Calculated properties

- amorphous As44Ge25Se31: r2SCAN with HSE06's shift (remark: a learned potential made the glass) optical constant n at 1550 nm 3.473
- amorphous Ta70Te30 oxide: r2SCAN+rVV10 (remark: a learned potential made the glass) mass density ρ_m 6.794 g cm⁻³, elastic modulus (E) 72.3 GPa, average cation coordination number 5.17, average bond distance 1.956 Å, ΔE_f -2.51 eV atom⁻¹